compound & space group & case & method & result \\
\hline
hexagonal Co2InY & P6_3/mmc, hexagonal & - & DFT (PBEsol) & cell volume per atom 17 Å³/atom \\
Pb2HgSnS4 & R-3m & - & PET-OMAD-S (machine-learned potential) & heat of formation -0.4 eV atom⁻¹ \\
monoclinic C5FeO5 & C2/c, monoclinic & P = 0.5 GPa & r2SCAN+rVV10 & theoretical direct band gap 3.835 eV \\
tetragonal ClLiO4 & P4_2/nmc, tetragonal & - & DFT-LDA & electron effective mass 0.69 mₑ \\
orthorhombic Co2IrPtSi4 & Pmmm, orthorhombic & at the lattice parameters of IrCo2NiSi4 & MVS & magnetic moment per atom 0.2 μB per atom \\
tetragonal NiO4Sb & I4_1md, tetragonal & - & DFT (r2SCAN) & magnetic moment per atom 0.2 μB per atom \\
orthorhombic Ag3Cu & Pmmn, orthorhombic & - & DFT (r2SCAN) & cell volume per atom 16 Å³/atom \\
GeAt2 & P63mc & - & DFT-LDA & electron effective mass 0.16 mₑ \\
tetragonal C2SiTa & P-4m2, tetragonal & - & PET-MAD-S 1.6 (machine-learned potential) & C44 81.47 GPa; Poisson's ratio νH in the Hill approximation 0.319; longitudinal sound speed in the polycrystalline material 6.379 km/s; isotropic aggregate VS 3.292 km/s; Debye temperature ΘD from the average sound velocity 476.5 K \\
rhombohedral AgSe2Y & R-3m, rhombohedral & - & DFT (r2SCAN) & cell volume per atom 24 Å³/atom \\
cubic AgNb3 & Pm-3n, cubic & - & DFT (r2SCAN) & density of electronic states g(E) within roughly 0.2 eV on either side of the Fermi level 1.423 states/eV per atom; isotropic shear modulus μ (Hill approximation) 53.60 GPa; VRH-averaged elastic modulus E 145.8 GPa; C11 293.9 GPa; C12 113.5 GPa; C44 37.29 GPa \\
cubic Ni3S4Sn & P-43m, cubic & - & PET-OMat-S (machine-learned potential) & cell volume per atom 18 Å³/atom \\